DFT results

crystal, space group, case, functional, result
Ni2Cu3Al3, C2/m, +3% biaxial strain in the (010) plane, PET-OMAD-S (machine-learned potential), strain energy per atom 12.34 meV per atom; average in-plane stress (σxx + σyy)/2 (tensile > 0) 4.888 GPa
AlB3P4, "P-43m, #215", +4.5% uniaxial strain along [111], GFN1-xTB (tight binding), strain energy per atom 17.95 meV per atom; uniaxial stress (tension positive) 8.660 GPa